Relaxed structures from a DFT study of As on Si's site near the interface of SiO2 on Si(001) (model 3)

They can include metastable forms and reference structures, such as a clean host or a free molecule. Learned potentials proposed many of the starting structures, and made any amorphous part.

A periodic cell (AsH6O69Si132, charge -1), relaxed in r2SCAN:
208
Lattice="10.8886 0 0 0 10.8886 0 0.5359 0.1607 30.0152" pbc="T T T"
O 8.282 2.766 0.207
O 2.77 8.25 0.153
Si 7.172 1.609 0.636
Si 1.606 7.19 0.632
Si 3.944 9.349 0.566
Si 1.293 1.276 0.718
Si 4.235 4.444 0.732
Si 9.082 9.164 0.738
Si 9.416 3.807 0.791
Si 7.418 7.428 0.756
Si 2.848 0.055 1.949
Si 5.533 2.82 1.875
Si 8.298 5.558 1.932
Si 5.556 8.27 1.945
Si 8.239 0.058 2.047
Si 2.774 5.66 2.043
Si 10.914 8.285 1.972
Si 0.047 2.67 2.137
Si 4.21 1.443 3.288
Si 1.46 4.15 3.333
Si 6.891 4.176 3.288
Si 1.441 9.622 3.333
Si 9.68 6.826 3.362
Si 4.223 6.924 3.38
Si 6.83 9.635 3.388
Si 9.606 1.329 3.478
Si 5.513 0.106 4.743
Si 2.84 2.784 4.673
Si 8.239 2.798 4.695
Si 0.125 5.483 4.741
Si 5.552 5.505 4.707
Si 8.256 8.217 4.671
Si 2.822 8.267 4.701
Si 0.117 10.906 4.788
Si 1.479 1.427 6.074
Si 6.902 1.446 6.086
Si 4.193 4.139 6.062
Si 9.628 4.121 6.073
Si 1.495 6.864 6.069
Si 6.915 6.865 6.069
Si 9.615 9.541 6.089
Si 4.16 9.614 6.089
Si 8.267 0.053 7.431
Si 5.546 2.791 7.442
Si 10.991 2.763 7.439
Si 2.843 5.497 7.437
Si 8.275 5.49 7.426
Si 5.538 8.23 7.423
Si 10.994 8.192 7.433
Si 2.812 0.069 7.455
Si 4.186 1.427 8.79
Si 9.634 1.395 8.815
Si 1.481 4.117 8.79
Si 6.925 4.133 8.804
Si 9.65 6.824 8.791
Si 4.203 6.858 8.811
Si 1.455 9.565 8.795
Si 6.897 9.587 8.795
Si 5.53 0.074 10.147
Si 11.008 5.457 10.149
Si 8.269 8.188 10.114
Si 2.848 2.771 10.167
Si 8.27 2.763 10.18
Si 5.575 5.489 10.167
Si 2.822 8.218 10.165
Si 10.996 10.91 10.171
Si 1.501 1.381 11.511
Si 6.866 1.422 11.541
Si 4.228 4.121 11.536
Si 9.662 4.111 11.537
Si 1.488 6.799 11.51
Si 6.948 6.84 11.524
Si 9.61 9.523 11.49
Si 4.177 9.612 11.515
Si 10.948 8.109 12.826
Si 5.564 8.241 12.808
Si 8.204 10.867 12.811
Si 11.041 2.728 12.858
Si 2.891 5.477 12.891
Si 8.307 5.472 12.913
Si 2.834 10.946 12.94
Si 5.547 2.794 12.98
Si 9.592 1.328 14.079
Si 1.422 9.452 14.126
Si 1.552 4.067 14.224
Si 4.271 6.908 14.203
Si 6.878 9.535 14.248
Si 6.961 4.17 14.34
Si 9.657 6.801 14.323
Si 4.19 1.422 14.377
Si 10.874 10.755 15.396
Si 8.366 2.687 15.543
Si 2.81 8.193 15.52
Si 11.09 5.393 15.59
Si 5.751 5.762 15.647
Si 8.253 8.196 15.633
Si 5.569 10.906 15.668
Si 3.031 2.98 15.757
O 1.058 0.865 16.136
Si 10.11 3.643 16.792
Si 7.25 1.145 16.92
Si 4.207 4.631 16.866
Si 1.785 6.57 16.875
Si 4.008 9.631 16.902
Si 9.39 9.752 16.907
Si 6.916 7.119 17.241
Si 0.817 2.001 17.267
O 2.328 2.611 17.253
O 3.005 5.616 17.42
O 8.338 10.908 17.433
H 3.108 10.562 17.639
O 4.988 3.997 18.147
O 6.706 1.964 18.221
H 9.729 4.022 18.164
O 1.068 7.221 18.182
O 9.973 8.988 18.24
Si 5.399 8.523 18.379
O 11.201 1.226 18.595
O 7.544 4.415 18.842
Si 6.286 3.382 18.877
O 9.557 6.414 18.905
Si 10.607 7.66 18.94
Si 7.987 5.974 19.096
O 6.027 9.786 19.245
O 4.799 7.482 19.508
Si 10.928 1.187 20.188
O 5.843 3.108 20.39
O 11.04 8.066 20.44
O 9.341 1.113 20.555
O 4.705 0.749 20.75
O 7.745 6.207 20.694
Si 5.682 10.354 20.734
O 0.676 2.538 20.77
O 0.71 10.704 20.755
O 3.27 2.894 21.021
Si 4.603 7.608 21.12
Si 4.74 2.294 21.247
Si 10.951 9.361 21.408
O 7.06 10.827 21.406
O 1.625 4.89 21.509
O 3.089 7.165 21.459
O 4.932 9.148 21.526
Si 1.819 3.269 21.642
Si 8.619 0.173 21.68
O 9.372 9.629 21.663
O 5.574 6.631 21.946
Si 7.044 6.001 22.151
Si 2.436 5.997 22.371
O 6.981 4.45 22.63
O 5.228 2.445 22.782
O 0.826 9.071 22.789
O 8.794 0.849 23.122
O 1.621 2.715 23.14
O 3.606 5.174 23.126
O 7.792 6.825 23.312
O 1.542 6.665 23.524
Si 6.233 3.402 23.632
H 2.049 3.15 23.887
Si 0.731 7.981 23.983
O 10.113 7.51 24.179
O 7.239 2.453 24.453
Si 8.135 1.106 24.577
O 5.398 4.256 24.725
Si 3.998 5.054 24.69
Si 8.658 7.059 24.659
O 7.267 10.707 25.035
O 2.785 4.165 25.308
O 1.302 8.615 25.334
O 4.135 6.508 25.354
O 8.75 5.672 25.506
O 9.368 1.413 25.573
O 8.069 8.232 25.574
O 5.548 8.742 25.745
H 2.836 10.565 25.827
Si 7.035 9.402 26.025
O 0.769 2.707 26.16
Si 4.609 7.624 26.447
Si 2.17 9.414 26.448
Si 2.035 3.594 26.627
Si 10.192 2.222 26.692
Si 8.97 5.15 27.029
O 3.282 8.366 27.015
O 9.376 3.575 27.07
O 3.087 2.678 27.429
O 1.597 4.869 27.507
O 5.284 4.123 27.638
O 5.398 6.809 27.604
O 7.208 9.815 27.551
O 1.173 9.953 27.606
O 10.157 6.046 27.713
O 10.437 1.186 27.917
O 7.605 5.351 27.856
As 6.052 0.376 28.222
Si 6.037 5.448 28.21
Si 4.291 3.081 28.447
Si 0.577 5.555 28.55
Si 11.062 10.741 28.608
O 4.979 1.841 29.138
O 9.95 9.707 29.174
O 5.165 10.055 29.224
O 1.368 6.733 29.327
H 7.669 7.381 29.336
O 7.361 0.828 29.37
O 10.927 4.443 29.585
H 2.337 2.297 29.679
O 3.696 4.028 29.651
O 5.857 5.472 29.837
O 0.941 0.29 29.963

A periodic cell (AsH6O69Si132, charge -1), relaxed in r2SCAN:
208
Lattice="10.8886 0 0 0 10.8886 0 0.5359 0.1607 30.0152" pbc="T T T"
O 2.72 8.088 0.238
O 8.286 2.714 0.287
Si 3.838 9.319 0.421
Si 4.406 4.098 0.637
Si 1.568 7.039 0.667
Si 9.125 9.115 0.749
Si 1.323 1.319 0.755
Si 7.208 1.577 0.817
Si 7.431 7.395 0.762
Si 9.414 3.777 0.852
Si 5.506 8.244 1.847
Si 2.783 5.364 1.858
Si 2.83 10.874 1.949
Si 8.303 5.536 1.969
Si 0.045 8.208 2.011
Si 5.643 2.773 2.1
Si 8.26 10.837 2.109
Si 10.91 2.613 2.193
Si 4.21 6.77 3.219
Si 4.183 1.36 3.329
Si 1.467 4.065 3.348
Si 6.965 4.176 3.41
Si 9.673 6.793 3.405
Si 6.785 9.531 3.379
Si 1.437 9.58 3.351
Si 9.598 1.26 3.524
Si 2.834 8.145 4.615
Si 2.834 2.716 4.708
Si 0.142 5.433 4.744
Si 5.523 5.481 4.713
Si 8.23 8.168 4.697
Si 5.512 0.029 4.753
Si 8.27 2.739 4.764
Si 0.115 10.839 4.823
Si 1.475 1.363 6.101
Si 6.891 1.383 6.104
Si 4.19 4.091 6.07
Si 9.662 4.072 6.104
Si 1.507 6.817 6.061
Si 6.895 6.819 6.088
Si 4.152 9.508 6.053
Si 9.596 9.491 6.111
Si 5.542 2.744 7.449
Si 8.275 5.44 7.427
Si 2.844 5.454 7.443
Si 10.998 8.143 7.429
Si 5.533 8.185 7.439
Si 2.82 10.873 7.438
Si 11.009 2.712 7.47
Si 8.262 10.897 7.453
Si 4.181 1.367 8.779
Si 9.632 1.355 8.83
Si 1.49 4.079 8.805
Si 6.925 4.088 8.808
Si 4.199 6.815 8.822
Si 9.65 6.781 8.789
Si 1.452 9.518 8.797
Si 6.889 9.547 8.809
Si 8.271 8.151 10.114
Si 2.857 2.723 10.165
Si 8.273 2.73 10.189
Si 11.009 5.422 10.153
Si 5.58 5.452 10.17
Si 2.821 8.181 10.171
Si 5.528 10.93 10.155
Si 11 10.872 10.176
Si 1.502 1.35 11.513
Si 6.865 1.395 11.542
Si 4.232 4.083 11.533
Si 9.662 4.084 11.542
Si 1.484 6.77 11.513
Si 6.949 6.81 11.528
Si 9.607 9.49 11.49
Si 4.173 9.584 11.518
Si 10.945 8.084 12.827
Si 5.569 8.221 12.808
Si 8.204 10.843 12.808
Si 11.046 2.706 12.858
Si 2.896 5.45 12.883
Si 8.311 5.451 12.917
Si 2.837 10.922 12.943
Si 5.556 2.773 12.982
Si 9.59 1.31 14.071
Si 1.417 9.433 14.122
Si 1.553 4.055 14.219
Si 4.273 6.888 14.195
Si 6.963 4.156 14.344
Si 9.654 6.787 14.33
Si 6.877 9.524 14.25
Si 4.198 1.406 14.371
Si 10.881 10.751 15.388
Si 8.373 2.674 15.537
Si 2.806 8.173 15.508
Si 11.094 5.384 15.592
Si 5.763 5.765 15.644
Si 8.258 8.198 15.635
Si 3.054 2.982 15.733
Si 5.573 10.901 15.675
O 1.071 0.874 16.102
Si 10.115 3.633 16.789
Si 7.26 1.147 16.927
Si 4.219 4.632 16.854
Si 1.79 6.56 16.878
Si 3.99 9.627 16.881
Si 9.4 9.757 16.904
Si 0.846 2.008 17.236
O 2.357 2.612 17.23
Si 6.908 7.138 17.245
O 3.012 5.606 17.419
O 8.345 10.907 17.44
H 3.082 10.554 17.614
O 5.007 3.999 18.132
O 6.742 1.987 18.23
H 9.726 4.003 18.163
O 1.08 7.214 18.189
O 9.992 8.996 18.234
Si 5.369 8.535 18.372
O 0.385 1.233 18.575
Si 6.307 3.406 18.874
O 7.554 4.454 18.871
O 9.565 6.429 18.915
Si 10.62 7.671 18.94
Si 7.986 6.019 19.102
O 5.981 9.823 19.216
O 4.768 7.517 19.522
Si 10.959 1.221 20.154
O 9.354 1.146 20.44
O 5.854 3.143 20.386
O 11.049 8.095 20.439
O 4.684 0.8 20.744
O 7.731 6.311 20.69
Si 5.658 10.404 20.701
O 0.688 2.572 20.763
O 0.718 10.741 20.751
O 3.28 2.958 21.044
Si 4.575 7.667 21.132
Si 4.747 2.343 21.244
O 7.054 10.885 21.33
Si 10.94 9.402 21.389
O 1.621 4.944 21.502
O 3.062 7.238 21.495
O 4.92 9.209 21.52
Si 8.615 0.232 21.571
Si 1.816 3.323 21.64
O 9.354 9.681 21.605
O 5.554 6.703 21.966
Si 7.042 6.112 22.153
Si 2.393 6.062 22.388
O 7 4.556 22.614
O 5.269 2.498 22.769
O 0.779 9.132 22.789
O 8.802 0.971 22.981
O 1.605 2.787 23.143
O 3.562 5.262 23.167
O 7.779 6.96 23.315
O 1.44 6.71 23.507
Si 6.257 3.49 23.598
H 2.038 3.225 23.884
Si 0.705 8.062 23.999
O 10.076 7.664 24.288
Si 8.181 1.211 24.444
O 7.309 2.575 24.409
O 5.403 4.317 24.689
Si 4.013 5.136 24.715
Si 8.604 7.198 24.691
O 7.257 10.822 24.865
O 1.37 8.695 25.3
O 9.451 1.43 25.419
O 2.809 4.257 25.365
O 4.213 6.588 25.368
O 8.666 5.794 25.511
O 7.984 8.373 25.611
O 5.489 8.9 25.76
Si 6.954 9.594 25.915
H 2.894 10.614 25.912
O 0.812 2.719 26.143
Si 4.622 7.72 26.477
Si 2.196 9.458 26.476
Si 10.214 2.234 26.594
Si 2.075 3.592 26.648
O 9.37 3.587 26.921
Si 8.943 5.155 26.977
O 3.251 8.354 27.042
O 3.131 2.62 27.375
O 5.16 4.313 27.43
O 7.114 10.239 27.393
O 5.519 1.63 27.502
O 1.626 4.793 27.618
O 5.498 6.937 27.601
O 1.129 9.957 27.587
O 10.155 6.001 27.669
As 7.197 1.092 27.794
O 10.379 1.183 27.824
O 7.585 5.276 27.839
Si 4.612 2.866 27.979
Si 6.014 5.503 28.144
Si 0.528 5.501 28.568
Si 11.064 10.791 28.584
O 4.779 10.151 29.108
O 9.943 9.788 29.203
H 7.748 7.277 29.339
O 1.26 6.699 29.352
O 7.128 0.949 29.543
O 4.522 3.079 29.582
O 10.847 4.389 29.582
O 5.776 5.373 29.751
O 0.976 0.431 29.869
H 2.413 2.479 29.85

A periodic cell (AsH6O69Si132, charge -1), relaxed in r2SCAN:
208
Lattice="10.8886 0 0 0 10.8886 0 0.5359 0.1607 30.0152" pbc="T T T"
O 8.295 2.687 0.241
O 2.789 8.156 0.179
Si 4.247 4.138 0.475
Si 3.931 9.261 0.636
Si 7.18 1.562 0.741
Si 1.65 7.052 0.657
Si 1.388 1.266 0.782
Si 9.441 3.736 0.793
Si 7.47 7.379 0.765
Si 9.144 9.13 0.771
Si 8.33 5.497 1.941
Si 5.564 2.788 1.96
Si 2.874 5.461 1.954
Si 0.08 8.201 1.984
Si 5.59 8.19 1.957
Si 2.851 10.848 2.034
Si 8.276 10.877 2.096
Si 0.076 2.625 2.162
Si 4.235 1.382 3.33
Si 1.5 4.108 3.338
Si 6.93 4.137 3.333
Si 4.231 6.803 3.339
Si 9.701 6.774 3.376
Si 1.448 9.532 3.388
Si 6.844 9.569 3.411
Si 9.639 1.28 3.503
Si 2.852 2.731 4.694
Si 8.274 2.75 4.723
Si 0.154 5.43 4.748
Si 5.574 5.46 4.726
Si 2.859 8.168 4.697
Si 8.274 8.16 4.69
Si 5.534 0.042 4.772
Si 0.137 10.852 4.819
Si 1.5 1.376 6.097
Si 6.924 1.396 6.102
Si 4.213 4.089 6.073
Si 9.659 4.077 6.092
Si 1.517 6.806 6.084
Si 6.932 6.818 6.09
Si 4.176 9.541 6.095
Si 9.627 9.492 6.109
Si 8.297 5.444 7.438
Si 11.018 8.146 7.442
Si 5.558 8.184 7.443
Si 8.285 10.898 7.449
Si 5.567 2.747 7.453
Si 11.015 2.719 7.458
Si 2.865 5.448 7.452
Si 2.836 10.9 7.461
Si 4.203 1.383 8.794
Si 9.65 1.359 8.829
Si 1.5 4.077 8.806
Si 6.941 4.095 8.814
Si 4.218 6.817 8.825
Si 9.668 6.786 8.8
Si 1.47 9.526 8.806
Si 6.911 9.55 8.81
Si 8.287 8.155 10.122
Si 2.869 2.731 10.174
Si 8.287 2.731 10.191
Si 11.027 5.424 10.158
Si 5.593 5.455 10.177
Si 2.838 8.184 10.175
Si 5.545 10.931 10.158
Si 11.014 10.878 10.18
Si 1.516 1.354 11.52
Si 6.877 1.398 11.547
Si 4.242 4.092 11.54
Si 9.676 4.087 11.545
Si 1.5 6.772 11.518
Si 6.962 6.814 11.532
Si 9.622 9.497 11.494
Si 4.189 9.587 11.523
Si 10.96 8.089 12.829
Si 5.579 8.221 12.814
Si 8.215 10.845 12.812
Si 11.059 2.709 12.863
Si 2.907 5.454 12.894
Si 8.322 5.453 12.919
Si 2.85 10.924 12.949
Si 5.561 2.775 12.986
Si 9.601 1.314 14.072
Si 1.431 9.435 14.128
Si 1.564 4.056 14.229
Si 4.281 6.893 14.206
Si 6.968 4.159 14.344
Si 9.664 6.792 14.327
Si 6.886 9.524 14.252
Si 4.201 1.411 14.381
Si 10.886 10.75 15.387
Si 8.378 2.677 15.533
Si 2.818 8.178 15.522
Si 11.104 5.395 15.589
Si 8.262 8.193 15.637
Si 5.764 5.758 15.652
Si 5.582 10.902 15.672
Si 3.048 2.975 15.759
O 1.069 0.872 16.113
Si 10.114 3.65 16.777
Si 7.267 1.145 16.919
Si 4.22 4.628 16.869
Si 1.797 6.563 16.887
Si 4.006 9.634 16.892
Si 9.403 9.755 16.9
Si 0.821 2.013 17.237
Si 6.914 7.131 17.248
O 2.338 2.607 17.253
O 3.016 5.607 17.43
O 8.349 10.904 17.437
H 3.101 10.566 17.621
O 5.011 4.001 18.149
O 6.742 1.981 18.22
H 9.73 4.019 18.152
O 1.081 7.212 18.198
O 9.993 8.994 18.231
Si 5.387 8.539 18.381
O 11.175 1.243 18.555
Si 6.315 3.396 18.875
O 7.564 4.44 18.867
O 9.565 6.43 18.93
Si 10.619 7.672 18.944
Si 7.988 6.007 19.104
O 6.008 9.815 19.236
O 4.774 7.518 19.523
Si 10.916 1.246 20.147
O 5.87 3.115 20.387
O 11.046 8.112 20.439
O 9.332 1.19 20.534
O 4.674 0.785 20.738
O 0.677 2.605 20.7
O 7.721 6.28 20.693
Si 5.665 10.399 20.717
O 0.701 10.769 20.719
O 3.273 2.966 20.953
Si 4.575 7.664 21.132
Si 4.725 2.336 21.214
O 1.626 4.956 21.447
Si 10.943 9.43 21.373
O 7.044 10.895 21.372
O 3.052 7.26 21.482
O 4.932 9.199 21.532
Si 8.603 0.239 21.642
Si 1.819 3.336 21.572
O 9.36 9.697 21.619
O 5.54 6.679 21.961
Si 7.021 6.07 22.148
Si 2.364 6.079 22.353
O 6.97 4.513 22.607
O 5.179 2.512 22.758
O 0.818 9.178 22.761
O 8.76 0.906 23.094
O 1.625 2.776 23.068
O 3.523 5.301 23.16
O 7.763 6.897 23.319
O 1.36 6.711 23.44
Si 6.188 3.477 23.593
H 2.067 3.205 23.811
Si 0.677 8.085 23.943
O 10.023 7.78 24.201
O 7.188 2.522 24.42
Si 8.072 1.172 24.528
O 5.357 4.349 24.667
Si 3.945 5.124 24.711
Si 8.618 7.179 24.665
O 7.171 10.778 24.965
O 2.738 4.18 25.268
O 1.35 8.653 25.271
O 4.068 6.56 25.426
O 8.835 5.796 25.486
O 9.27 1.429 25.571
O 7.931 8.294 25.61
O 5.415 8.86 25.699
H 2.81 10.645 25.815
Si 6.899 9.495 25.945
O 0.7 2.675 26.084
Si 2.127 9.493 26.416
Si 1.926 3.611 26.549
Si 4.535 7.721 26.471
Si 10.119 2.253 26.663
O 9.339 3.635 27.006
Si 8.935 5.213 27.001
O 3.22 8.466 27.052
O 2.994 2.732 27.408
O 5.016 4.473 27.36
O 1.433 4.891 27.384
O 1.065 10.024 27.509
O 7.043 9.987 27.485
O 5.423 7.041 27.642
O 7.497 5.382 27.685
O 10.059 6.068 27.822
O 10.346 1.241 27.907
Si 5.961 5.58 28.122
As 6.019 0.349 28.313
Si 4.081 3.518 28.315
Si 0.525 5.53 28.564
Si 11.051 10.826 28.587
O 9.983 9.792 29.23
O 1.333 6.685 29.348
H 7.718 7.323 29.344
O 5.077 10.088 29.287
O 5.043 2.785 29.379
O 3.41 4.505 29.428
O 7.27 0.786 29.48
O 10.925 4.352 29.554
O 5.853 5.368 29.73
O 1.071 0.428 29.819
H 2.676 2.344 29.944

A periodic cell (AsH6O69Si132, charge +1), relaxed in r2SCAN:
208
Lattice="10.8886 0 0 0 10.8886 0 0.5359 0.1607 30.0152" pbc="T T T"
O 2.807 8.19 0.161
O 8.307 2.716 0.261
Si 4.421 4.095 0.628
Si 1.647 7.086 0.608
Si 1.296 1.307 0.717
Si 9.158 9.108 0.749
Si 3.897 9.301 0.691
Si 9.436 3.793 0.835
Si 7.468 7.388 0.76
Si 7.271 1.596 0.87
Si 2.819 5.393 1.832
Si 5.597 8.214 1.94
Si 2.819 0.054 1.994
Si 8.327 5.531 1.973
Si 0.097 8.205 1.977
Si 5.664 2.784 2.095
Si 8.322 10.837 2.125
Si 0.043 2.627 2.174
Si 4.219 6.76 3.25
Si 1.491 4.087 3.325
Si 4.227 1.385 3.358
Si 6.996 4.179 3.416
Si 9.717 6.796 3.388
Si 1.454 9.564 3.361
Si 6.842 9.571 3.425
Si 9.642 1.281 3.535
Si 2.857 8.15 4.639
Si 2.852 2.745 4.708
Si 0.168 5.436 4.743
Si 5.558 5.48 4.727
Si 8.282 8.169 4.703
Si 5.536 0.042 4.785
Si 8.297 2.745 4.775
Si 0.149 10.851 4.829
Si 1.506 1.379 6.107
Si 6.919 1.399 6.124
Si 4.211 4.103 6.084
Si 9.688 4.081 6.111
Si 1.523 6.817 6.073
Si 6.93 6.828 6.093
Si 4.176 9.515 6.073
Si 9.631 9.5 6.121
Si 8.3 5.446 7.437
Si 0.133 8.148 7.444
Si 5.561 8.187 7.449
Si 0.141 2.719 7.478
Si 5.563 2.755 7.464
Si 2.864 5.462 7.457
Si 2.841 10.884 7.451
Si 8.288 10.903 7.464
Si 4.201 1.376 8.792
Si 9.653 1.364 8.841
Si 1.508 4.084 8.816
Si 6.945 4.099 8.821
Si 4.221 6.822 8.833
Si 9.669 6.788 8.802
Si 1.472 9.526 8.809
Si 6.911 9.553 8.818
Si 8.287 8.155 10.126
Si 2.871 2.728 10.178
Si 8.289 2.735 10.2
Si 11.025 5.426 10.164
Si 5.596 5.457 10.183
Si 2.84 8.187 10.182
Si 5.546 10.934 10.163
Si 11.016 10.878 10.187
Si 1.515 1.356 11.526
Si 4.245 4.089 11.545
Si 1.499 6.774 11.523
Si 6.962 6.816 11.54
Si 9.621 9.497 11.5
Si 4.189 9.59 11.53
Si 6.876 1.4 11.553
Si 9.676 4.09 11.554
Si 10.957 8.088 12.835
Si 5.579 8.224 12.82
Si 8.212 10.845 12.815
Si 11.056 2.709 12.871
Si 2.905 5.452 12.896
Si 8.321 5.454 12.928
Si 5.562 2.775 12.993
Si 2.849 10.926 12.956
Si 9.593 1.313 14.078
Si 1.427 9.434 14.132
Si 1.561 4.056 14.235
Si 4.278 6.892 14.207
Si 9.663 6.793 14.337
Si 6.885 9.527 14.261
Si 4.201 1.411 14.388
Si 6.968 4.159 14.351
Si 10.882 10.75 15.392
Si 8.375 2.676 15.543
Si 2.813 8.176 15.524
Si 11.1 5.392 15.598
Si 8.265 8.199 15.644
Si 5.76 5.758 15.652
Si 5.58 10.903 15.683
Si 3.046 2.974 15.765
O 1.069 0.886 16.092
Si 10.111 3.646 16.791
Si 7.263 1.149 16.935
Si 4.215 4.631 16.872
Si 1.791 6.564 16.894
Si 3.998 9.633 16.894
Si 9.404 9.76 16.917
Si 0.822 2.006 17.237
Si 6.91 7.132 17.246
O 2.338 2.604 17.257
O 3.013 5.612 17.433
O 8.345 10.907 17.448
H 3.09 10.564 17.622
O 6.74 1.986 18.238
O 5.007 4.006 18.15
H 9.717 4.018 18.162
O 1.075 7.214 18.205
O 9.987 8.997 18.25
Si 5.378 8.534 18.379
O 11.188 1.204 18.545
Si 6.304 3.402 18.887
O 7.553 4.447 18.898
O 9.557 6.429 18.939
Si 10.613 7.669 18.952
Si 7.98 6.015 19.105
O 5.994 9.81 19.242
O 4.769 7.509 19.525
Si 10.908 1.215 20.13
O 5.84 3.128 20.397
O 9.318 1.152 20.5
O 11.036 8.095 20.457
O 0.653 2.579 20.689
O 7.702 6.32 20.695
Si 5.647 10.39 20.719
O 0.691 10.751 20.738
O 4.667 0.783 20.754
O 3.249 2.943 21.024
Si 4.556 7.66 21.127
Si 4.716 2.33 21.23
O 1.584 4.945 21.402
Si 10.931 9.414 21.386
O 7.029 10.869 21.389
O 3.03 7.251 21.476
O 4.908 9.193 21.538
Si 8.591 0.222 21.619
Si 1.772 3.325 21.569
O 9.35 9.683 21.65
O 5.51 6.678 21.983
Si 7.006 6.1 22.141
Si 2.326 6.058 22.306
O 6.985 4.545 22.621
O 5.213 2.503 22.771
O 0.79 9.155 22.789
O 8.75 0.928 23.063
O 1.514 2.818 23.082
O 3.476 5.241 23.11
O 7.732 6.947 23.325
O 1.347 6.674 23.432
Si 6.207 3.493 23.582
H 1.992 3.23 23.808
Si 0.677 8.046 23.949
O 10.033 7.731 24.277
O 7.22 2.568 24.444
Si 8.102 1.217 24.495
Si 3.933 5.119 24.638
O 5.347 4.352 24.659
Si 8.592 7.184 24.664
O 7.17 10.828 24.962
O 2.763 4.218 25.325
O 4.071 6.573 25.329
O 1.375 8.594 25.284
O 9.322 1.426 25.534
O 8.712 5.792 25.498
O 7.932 8.335 25.625
O 5.41 8.866 25.761
Si 6.882 9.524 25.861
H 2.842 10.58 25.866
O 0.771 2.684 26.169
Si 4.53 7.656 26.434
Si 2.139 9.423 26.433
Si 10.164 2.233 26.644
Si 2.046 3.566 26.61
O 9.357 3.603 26.985
Si 8.982 5.185 26.973
O 3.237 8.386 27.078
O 3.148 2.605 27.325
O 5.303 4.184 27.398
O 7.024 10.095 27.449
O 5.416 6.857 27.545
O 1.086 9.959 27.542
O 5.446 1.477 27.595
O 1.661 4.76 27.618
O 10.209 6.023 27.652
O 7.623 5.372 27.83
O 10.349 1.197 27.883
Si 4.586 2.862 27.983
Si 6.045 5.468 28.101
As 6.159 0.217 28.478
Si 0.582 5.524 28.548
Si 11.036 10.778 28.571
O 9.924 9.767 29.192
O 4.963 10.199 29.231
O 1.368 6.729 29.285
H 7.714 7.316 29.34
O 7.284 0.876 29.514
O 4.529 3.037 29.581
O 10.887 4.451 29.597
O 5.771 5.344 29.699
H 2.392 2.423 29.769
O 1 0.359 29.856
